Calculated properties

DD-r²SCANH run on KYS2 (space group R-3m, rhombohedral), biaxially strained by +2% in the (11-20) plane, cell otherwise fixed finished: calculated E_g^dir = 4.941 eV